Computed values

HLE16 predicts that SrP₄ [P2₁/c, no. 14] has a me* of 1.24 mₑ. r2SCAN meta-GGA predicts that NbZnLaCaO₆ [P1, no. 1] (remark: doubtful) has a me* of 1.65 mₑ.